First-principles data

Calculations on (Y, Ta) co-doped monoclinic HfO₂ (P21/c) with 6.25% Y and 6.25% Ta on the cation sites (εxx = εyy = 0% referred to the polar phase's (001) plane, this phase's own lowest-energy orientation, one SQS realization, Hf₂₈Y₂Ta₂O₆₄) with LDA (remark: not checked against measurements) yield a ΔE relative to the polar Pca2_1 film of -37.6 meV per formula unit.

With HSE06 (partly with r²SCAN force constants) + T-matrix, we obtain for interstitial H (Hᵢ) in sapphire (aluminium oxide) (defect charge of -1) (remark: not checked against measurements; the defect's scattering is probably a little low; a charged defect's resonance can depend on the cell's size) a f_res,min from the phonon scattering phase shifts, sharp or broad resonance of 6.6 THz.

Calculations on a Ga vacancy with added 2 H near the interface of pseudomorphic Al0.25Ga0.75N on GaN(0001) (4.2 Å into the Al0.25Ga0.75N from interface 1, the Ga face, (0001), of GaN against Al0.25Ga0.75N) with r²SCAN (remark: one site in one model; this method missed its lab check) yield a N–H separation at charge state -1 of 1.027 angstrom, a harmonic N-H stretch wavenumber, charge state -1 of 3328 cm⁻¹, an anharmonic ν(N-H), q = -1 of 3153 cm⁻¹, a harmonic N–D stretching frequency, charge state -1 of 2431 cm⁻¹ and an anharmonic ν(N-D), q = -1 of 2338 cm⁻¹.

Calculations on dissolved Ge in WC (space group P-6m2) (rich limits set by the pure elements or spontaneous vacancies, ignoring other compounds) with optB86b-vdW on r²SCAN geometries (remark: not checked against measurements) yield an equilibrium activation energy for diffusion by the interstitial mechanism, relative to its most stable site (W-rich limit) of 6.17 eV and an equilibrium activation energy for diffusion by the interstitial mechanism, relative to its most stable site (C-rich limit) of 5.68 eV.

With r²SCAN, we obtain for an O atom (bonded to 2 Ga and 1 Zn; 3.48 Å from the defect) at interstitial H (charge -1; as a hydroxyl; nearest metals Zn at 2.4 Å, Ga at 2.5 Å, Ga at 2.6 Å, Zn at 2.6 Å and Ga at 2.9 Å) in amorphous Ga-Zn oxide (Ga:Zn = 1:1) (remark: not checked against measurements; a learned potential made the glass; metals trap two of the electrons; without the cell's charged background, about 0.2 eV higher per unit of positive charge; with the core hole its sign may differ) a ΔEB(O 1s, initial state) with respect to the pristine-film O average of 0.13 eV and a change in the atom's initial-state O 1s binding energy on introducing the defect of -0.07 eV.

With HSE06, we obtain for a defect pair of F replacing O and Y replacing Hf (FO–YHf) in polar orthorhombic hafnium dioxide (space group Pca2₁) (lowest-energy configuration for each charge state) (remark: the supercell may bias an open shell's anisotropy; not checked against measurements) an ε(+1/0) − E_VBM at ΔV/V = -1.5% (hydrostatic) of 0.427 eV, an ε(+1/0) − E_VBM at ΔV/V = +1.5% (hydrostatic) of 0.457 eV, a defect level E(+1/0) − Ev, (001) biaxial strain of -2% of 0.427 eV, a defect level E(+1/0) − Ev, (001) biaxial strain of +2% of 0.448 eV, a defect level E(+1/0) − Ev, uniaxially stressed along [100] to -1% strain of 0.460 eV and a defect level E(+1/0) − Ev, uniaxially stressed along [100] to +1% strain of 0.428 eV.

With r²SCAN, we obtain for an O atom (bonded to 3 Ga; 3.64 Å from the defect) at interstitial H (charge +1; as a hydroxyl; nearest metals Ga at 2.3 Å, Ga at 2.5 Å, Ga at 2.6 Å, Ga at 3.0 Å and Ga at 3.2 Å) in amorphous indium-gallium oxide (1:5 In:Ga) (remark: not checked against measurements; a learned potential made the glass; without the cell's charged background, about 0.2 eV higher per unit of positive charge; with the core hole its sign may differ) a ΔEB(O 1s, initial state) with respect to the pristine-film O average of 0.42 eV and a change in the atom's initial-state O 1s binding energy on introducing the defect of 0.23 eV.

With rev-vdW-DF2//r²SCAN+rVV10, we obtain for the reaction Pd* + Cl* + H2O(g) → Pd(OH)* + HCl(g) at a top Pd atom (originally bonded to 4 Cl) on α-PdCl2(110) (1.55 nm² cell) (remark: not checked against measurements) a reaction energy of ligand uptake of 0.78 eV.